## TiFe2Si [Fm-3m]
SCAN results
volume: 11.2 Å³/atom

## Mg4AlSn [P4/mmm, tetragonal]
vdW-DF2 results
volume: 26.8 Å³/atom

## V2MoRu [P4/mmm, tetragonal]
DFT-PBEsol results
volume: 13.5 Å³/atom

## Mg2RuGa3 [R-3m, rhombohedral]
HISS results
volume: 16.3 Å³/atom

## MnRe3Ga4Si4 [I4mm, tetragonal]
DFT-PBEsol results
volume: 13.2 Å³/atom

## ZrScAg8 [P4/m]
DFT-r2SCAN results
volume: 17.8 Å³/atom

## PtNi2Si4 [R-3m, rhombohedral], at 3 GPa
DFT-PBEsol results
volume: 13.3 Å³/atom

## Cs2BaPtO4 [I-4m2, tetragonal]
OFR2 results
volume: 19.8 Å³/atom

## BTe [Fmm2, orthorhombic]
PET-MAD-S 1.6+D3(BJ) (machine-learned potential) results
volume: 20.9 Å³/atom

## Cd3MgSSe3 [Pm]
DFT-r2SCAN results
volume: 27.3 Å³/atom

## CsRbAgCl7 [I-4m2, tetragonal]
PET-MAD-S 1.6+D3(BJ) (machine-learned potential) results
volume: 30.0 Å³/atom

## MgZrRu4 [F-43m, cubic]
DFT-PBEsol results
volume: 15.7 Å³/atom